| Formula | Symmetry | Functional | Result |
|---|---|---|---|
| CaMg₂Pd₂ | I4/mmm | r2SCAN | minimum over directions of the r2SCAN phonon-limited resistivity ρ at 300 K 4.58 μΩ-cm; maximum-to-minimum directional resistivity ratio from the r²SCAN functional 1.67; phonon-limited resistivity at 77 K from the Ziman formula (r2SCAN) 1.15 μΩ-cm; phonon-limited temperature coefficient of resistivity α (r2SCAN, 300 K) 0.357 % per K; Drude momentum relaxation time at T = 300 K calculated with r²SCAN 24.2 fs; ħω_p (r²SCAN) 5.69 eV |
| LaAuSiH | P3̄m1 | r2SCAN | minimum over directions of the r2SCAN phonon-limited resistivity ρ at 300 K 45.42 μΩ-cm; maximum-to-minimum directional resistivity ratio from the r²SCAN functional 1.12; phonon-limited resistivity at 77 K from the Ziman formula (r2SCAN) 7.92 μΩ-cm; phonon-limited temperature coefficient of resistivity α (r2SCAN, 300 K) 0.38 % per K; Drude momentum relaxation time at T = 300 K calculated with r²SCAN 13.1 fs; ħω_p (r²SCAN) 2.82 eV |
| CaIrH₃ | Pm3̄m | r2SCAN | minimum over directions of the r2SCAN phonon-limited resistivity ρ at 300 K 2.25 μΩ-cm; maximum-to-minimum directional resistivity ratio from the r²SCAN functional 1; ρph(77 K) from Ziman's resistivity formula 0.25 μΩ-cm; phonon-limited temperature coefficient of resistivity α (r2SCAN, 300 K) 0.64 % per K; Drude momentum relaxation time at T = 300 K calculated with r²SCAN 43.2 fs; ħω_p (r²SCAN) 7.10 eV |
| BaZn₂Si₂ | I4/mmm | r2SCAN | minimum over directions of the r2SCAN phonon-limited resistivity ρ at 300 K 20.47 μΩ-cm |
| ordered Hf₂Ga₀.₅Al₀.₅C | P6̄m2 | r2SCAN | minimum over directions of the r2SCAN phonon-limited resistivity ρ at 300 K 13.44 μΩ-cm |
| ScRhPd₄H₄ | Cmmm | r2SCAN | minimum over directions of the r2SCAN phonon-limited resistivity ρ at 300 K 46.47 μΩ-cm; maximum-to-minimum directional resistivity ratio from the r²SCAN functional 1.98; phonon-limited resistivity at 77 K from the Ziman formula (r2SCAN) 8.21 μΩ-cm; temperature coefficient of the phonon-limited resistivity at 300 K 0.421 % per K; Drude momentum relaxation time at T = 300 K calculated with r²SCAN 5.6 fs; ħω_p (r²SCAN) 3.69 eV |
| Li₂CuH | R3̄m | r2SCAN | minimum over directions of the r2SCAN phonon-limited resistivity ρ at 300 K 8.32 μΩ-cm; maximum-to-minimum directional resistivity ratio from the r²SCAN functional 5.1; phonon-limited resistivity at 77 K from the Ziman formula (r2SCAN) 1.78 μΩ-cm; phonon-limited temperature coefficient of resistivity α (r2SCAN, 300 K) 0.385 % per K; Drude momentum relaxation time at T = 300 K calculated with r²SCAN 12.3 fs; ħω_p (r²SCAN) 5.92 eV |
| B2 PdBe | - | r2SCAN | minimum over directions of the r2SCAN phonon-limited resistivity ρ at 300 K 10.08 μΩ-cm; maximum-to-minimum directional resistivity ratio from the r²SCAN functional 1; phonon-limited resistivity at 77 K from the Ziman formula (r2SCAN) 1.27 μΩ-cm; phonon-limited temperature coefficient of resistivity α (r2SCAN, 300 K) 0.40 % per K; Drude momentum relaxation time at T = 300 K calculated with r²SCAN 9.1 fs; ħω_p (r²SCAN) 7.30 eV |
| ordered ScMgHg₀.₅Cd₁.₅ | R3m | r2SCAN | minimum over directions of the r2SCAN phonon-limited resistivity ρ at 300 K 11.49 μΩ-cm; maximum-to-minimum directional resistivity ratio from the r²SCAN functional 1.06; phonon-limited resistivity at 77 K from the Ziman formula (r2SCAN) 2.20 μΩ-cm; phonon-limited temperature coefficient of resistivity α (r2SCAN, 300 K) 0.352 % per K; Drude momentum relaxation time at T = 300 K calculated with r²SCAN 16.8 fs; ħω_p (r²SCAN) 4.99 eV |
| LiBi | P4/mmm | r2SCAN | minimum over directions of the r2SCAN phonon-limited resistivity ρ at 300 K 9.84 μΩ-cm |
| ScBe₄P₄ | P3̄m1 | r2SCAN | minimum over directions of the r2SCAN phonon-limited resistivity ρ at 300 K 37.81 μΩ-cm; maximum-to-minimum directional resistivity ratio from the r²SCAN functional 1.72; phonon-limited resistivity at 77 K from the Ziman formula (r2SCAN) 4.37 μΩ-cm; temperature coefficient of the phonon-limited resistivity at 300 K 0.437 % per K; Drude momentum relaxation time at T = 300 K calculated with r²SCAN 11.9 fs; ħω_p (r²SCAN) 3.06 eV |
| Pd₅TlSe | P4/mmm | r2SCAN | minimum over directions of the r2SCAN phonon-limited resistivity ρ at 300 K 25.04 μΩ-cm |